tetragonal TaNi$_{4}$Ir$_{4}$Si [P$\bar{4}$m2] was studied in r²SCAN, where its ΔE$_{f}$ equals -0.4 eV atom⁻¹. Within HSEsol, tetragonal Cs$_{2}$HgPdBr$_{6}$ [I4/mmm] is found to have a ΔE$_{f}$ of -1.1 eV atom⁻¹. triclinic Na$_{3}$Ni$_{5}$O$_{10}$Br$_{2}$ [P1] was studied in r2SCAN+rVV10, where its ΔE$_{f}$ equals -1.2 eV atom⁻¹. tetragonal La$_{2}$Ti$_{2}$O$_{5}$Se$_{2}$ [I4/mmm] was studied in HSE, where its ΔE$_{f}$ equals -3.0 eV atom⁻¹. Within GGA-PBE, orthorhombic CrTiOCl$_{7}$ [Imm2] is found to have a ΔE$_{f}$ of -1.4 eV atom⁻¹. Mn2Ge [I4/mmm] was studied in r²SCAN, where its ΔE$_{f}$ equals -0.2 eV atom⁻¹. triclinic WAsOF$_{7}$ [P1] was studied in r2SCAN+D4, where its ΔE$_{f}$ equals -2.6 eV atom⁻¹. Within GGA-PBE, hexagonal Zr$_{3}$Nb$_{2}$Rh$_{3}$ [P6$_{3}$/mcm] is found to have a ΔE$_{f}$ of -0.5 eV atom⁻¹. Within r²SCAN, orthorhombic ScReOs [Cmcm] is found to have a ΔE$_{f}$ of -0.4 eV atom⁻¹. Within HSEsol, cubic Tl$_{4}$CdCl$_{6}$ [Im$\bar{3}$m] is found to have a ΔE$_{f}$ of -1.1 eV atom⁻¹. monoclinic TlReO$_{4}$ [C2/m] was studied in r2SCAN+rVV10, where its ΔE$_{f}$ equals -1.6 eV atom⁻¹. Within r2SCAN+rVV10, triclinic Pb$_{2}$AuI$_{7}$ [P$\bar{1}$] is found to have a ΔE$_{f}$ of -0.5 eV atom⁻¹. Within r²SCAN, monoclinic NaWSbO$_{6}$ [P2$_{1}$] is found to have a ΔE$_{f}$ of -2.0 eV atom⁻¹. SrSiO3 [Pna21] was studied in r²SCAN, where its ΔE$_{f}$ equals -3.2 eV atom⁻¹. In the lab, SrSiO3 (C2/c) shows a formation enthalpy of -3.3868 eV/atom (298 K). Within r2SCAN+rVV10, rhombohedral LaI$_{3}$ [R$\bar{3}$] is found to have a ΔE$_{f}$ of -1.7 eV atom⁻¹. Measurements on LaI3 (Cmcm) find a formation enthalpy of -1.733 eV/atom (298 K). Within GGA-PBE, hexagonal Ta$_{4}$OsC$_{3}$ [P6$_{3}$/mmc] is found to have a ΔE$_{f}$ of -0.5 eV atom⁻¹. Within r²SCAN, PdBi [R3m] is found to have a ΔE$_{f}$ of -0.2 eV atom⁻¹. Within r²SCAN, NaLaZnWO6 [C2/m] is found to have a ΔE$_{f}$ of -2.6 eV atom⁻¹. Within r²SCAN, EuScAl2O6 [Pmc21] is found to have a ΔE$_{f}$ of -3.4 eV atom⁻¹. Within r2SCAN+U, BaAgMnV2O8 [Cm] is found to have a ΔE$_{f}$ of -2.3 eV atom⁻¹. Ruddlesden-Popper Ba$_{2}$ZrO$_{4}$ was studied in r²SCAN, where its ΔE$_{f}$ equals -3.4 eV atom⁻¹. rhombohedral DySiS$_{3}$ [R$\bar{3}$] was studied in r2SCAN+rVV10, where its ΔE$_{f}$ equals -1.5 eV atom⁻¹. orthorhombic LiSbO$_{3}$ [Fddd] was studied in GGA-PBE, where its ΔE$_{f}$ equals -1.6 eV atom⁻¹. Within r²SCAN, cubic HeAl$_{2}$F$_{6}$ [Fd$\bar{3}$m] is found to have a ΔE$_{f}$ of -3.4 eV atom⁻¹. tetragonal Yb$_{7}$Pb$_{3}$O$_{2}$ [I4/mmm] was studied in r²SCAN, where its ΔE$_{f}$ equals -1.6 eV atom⁻¹. rhombohedral ScWC$_{2}$ [R$\bar{3}$m] was studied in GGA-PBE, where its ΔE$_{f}$ equals -0.4 eV atom⁻¹. orthorhombic ThNi$_{2}$Si [Cmcm] was studied in r²SCAN, where its ΔE$_{f}$ equals -0.7 eV atom⁻¹. orthorhombic FeRhIr [Cmmm] was studied in r²SCAN, where its ΔE$_{f}$ equals -0.1 eV atom⁻¹. Lu3ScO6 [R-3] was studied in GGA-PBEsol, where its ΔE$_{f}$ equals -3.6 eV atom⁻¹. Within r²SCAN, triclinic Tl$_{3}$ReO$_{2}$(CN)$_{4}$ [P$\bar{1}$] is found to have a ΔE$_{f}$ of -0.1 eV atom⁻¹. Within r2SCAN+rVV10, tetragonal AcZn$_{2}$GeSi [I4mm] is found to have a ΔE$_{f}$ of -0.5 eV atom⁻¹. Within r2SCAN+rVV10, triclinic Tl$_{4}$TeO$_{5}$ [P1] is found to have a ΔE$_{f}$ of -1.0 eV atom⁻¹.